formula  system  theory  result
elementary step CH₃NH* + * → CH₂NH* + H* on Ru(0001)  -  rev-vdW-DF2  C-H bond length in the transition state (breaking bond) 1.53 Å; transition-state imaginary-mode wavenumber with immobile slab atoms, sign dropped 887 1/cm; q_Bader(ads) at the TS -0.40 e; change in forward activation energy on including zero-point energy -0.15 eV
the reaction CH3C(O)O* + O* → CH2C(O)O* + OH* on Ir(211)  -  rev-vdW-DF2  C-H bond length in the transition state (breaking bond) 1.59 Å; H–O distance in the transition state, forming bond 1.13 Å; transition-state imaginary-mode wavenumber with immobile slab atoms, sign dropped 790 1/cm; q_Bader(ads) at the TS -1.28 e; change in forward activation energy on including zero-point energy -0.15 eV
the reaction Mo(N(CH3)2)4* → Mo(CH3NCH2)(N(CH3)2)3* + H* on Mo(110) precovered with 4.6 O per nm²  1.75 nm² cell  rev-vdW-DF2  C-H bond length in the transition state (breaking bond) 1.50 Å; transition-state imaginary-mode wavenumber with immobile slab atoms, sign dropped 1075 1/cm; q_Bader(ads) at the TS -0.61 e; change in forward activation energy on including zero-point energy -0.14 eV
elementary step CH₃CHCH₂* + * → CH₂CHCH₂* + H* on Rh(111)  -  rev-vdW-DF2  C-H bond length in the transition state (breaking bond) 1.34 Å; transition-state imaginary-mode wavenumber with immobile slab atoms, sign dropped 373 1/cm; q_Bader(ads) at the TS -0.02 e; change in forward activation energy on including zero-point energy -0.13 eV
elementary step CH₂CHCH₂* + * → CH₂CCH₂* + H* on Cu(111)  -  rev-vdW-DF2  C-H bond length in the transition state (breaking bond) 1.91 Å; transition-state imaginary-mode wavenumber with immobile slab atoms, sign dropped 930 1/cm; q_Bader(ads) at the TS -0.47 e; change in forward activation energy on including zero-point energy -0.22 eV
the reaction CHNH* → CNH* + H* on Si-terminated NiSi2(111)  -  rev-vdW-DF2  C-H bond length in the transition state (breaking bond) 1.68 Å; transition-state imaginary-mode wavenumber with immobile slab atoms, sign dropped 955 1/cm; q_Bader(ads) at the TS -1.73 e; change in forward activation energy on including zero-point energy -0.15 eV